compound  space group  case  theory  remark  result
fluorinated wurtzite ZnO(10-10), with 11.9 F per nm²  -  F atom (in F6W; bonded to W, and to 2 Zn of the surface) of reacted WF6 (split into F5W (on O and Zn) and F (on Zn)), coverage 0.75 per nm²  r2SCAN ΔSCF on r2SCAN+rVV10 geometries  not checked against measurements; the surface is metastable, as it has a lower form; other products may be lower  core-level F 1s binding-energy shift (relative to F bonded to W in gaseous WF6) -1.28 eV; initial-state part of the F 1s shift (relative to F bonded to W in gaseous WF6) 0.18 eV; final-state (screening) part of the F 1s shift (relative to F bonded to W in gaseous WF6) -1.46 eV
AlN(10-10) fully covered with Al-NH2 and N-H groups (one NH2 per top Al, one H per top N)  -  F atom (bonded to Al of the surface; accepting an H bond from N) of reacted WF6 (split into F5H2NW (with NH2 from the slab, on N) and F (on Al)), adsorbed at an areal density of 1.08/nm²  HSE06 ΔSCF on r2SCAN+rVV10 geometries  not checked against measurements; other products may be lower  core-level F 1s binding-energy shift (relative to F bonded to W in gaseous WF6) -4.51 eV
pristine molybdenum (110) substrate  -  F atom (bonded to Ta, and to 2 Mo of the surface) of intact adsorbed TaF5, adsorbed at an areal density of 0.89/nm²  RPBE ΔSCF on r2SCAN+rVV10 geometries  not checked against measurements; partly dissociated, with a bond stretched by over 18%  core-level F 1s binding-energy shift (relative to F bonded to Ta in gaseous TaF5, a mean over 5 such atoms, after adding the adsorbate-free surface's work function) -4.04 eV
clean anatase TiO2(101) surface  -  F atom (bonded to Xe) of intact adsorbed XeF2, adsorbed at an areal density of 0.86/nm²  HSE06 ΔSCF on r2SCAN+rVV10 geometries  not checked against measurements; at best metastable, as a reacted form is lower; less sure, as electrons probably drifted into a level that the hole pulls down  core-level F 1s binding-energy shift (relative to F bonded to Xe in gaseous XeF2) -0.18 eV
aminated m-HfO2(001) with 3.8 bridging NH2/nm² and 3.8 bridging OH/nm²  -  F atom (bonded to N of the surface) of reacted F2 (split into F (on N) and F (on Hf)), adsorbed at an areal density of 0.95/nm²  HSE06 ΔSCF on r2SCAN+rVV10 geometries  not checked against measurements; the surface is metastable, as it has a lower form; other products may be lower; less sure, as electrons probably drifted into a level that the hole pulls down  core-level F 1s binding-energy shift (relative to F bonded to F in gaseous F2) -5.12 eV
wurtzite gallium nitride  P63mc, hexagonal  (Ca_{Ga} + F_{N}) complex, charge +1, atom: F with 3 Ga at 2.13 to 2.23 Å and 1 Ca at 2.22 Å, part of the defect  PBEsol ΔSCF on r2SCAN geometries  such values missed their lab check, which had only other elements  core-level F 1s binding-energy shift (relative to F on N's site at charge +2) -0.13 eV
Ir(111) surface with a 1/4 ML (2×2) oxygen overlayer in fcc hollow sites  -  F atom (bonded to Ti, and to Ir of the surface; F-Ti 2.08 Å, F-surface Ir 2.06 Å) of intact adsorbed TiF4, adsorbed at an areal density of 0.98/nm²  RPBE ΔSCF on r2SCAN+rVV10 geometries  not checked against measurements; partly dissociated, with a bond stretched by over 18%; a bond of the surface opens  core-level F 1s binding-energy shift (relative to F bonded to Ti in gaseous TiF4, after adding the adsorbate-free surface's work function) -3.99 eV
bare C54-TiSi2(001)  -  F atom (bonded to C; F-C 1.35 Å; one of 2 alike) of intact adsorbed hexafluorobutadiene, coverage 0.64 per nm²  RPBE ΔSCF on r2SCAN+rVV10 geometries  not checked against measurements; the thin slab distorts; the surface is metastable, as it has a lower form; at best metastable, as a reacted form is lower  core-level F 1s binding-energy shift (relative to F bonded to C in gaseous C4F6, a mean over 2 such atoms, after adding the adsorbate-free surface's work function) -3.28 eV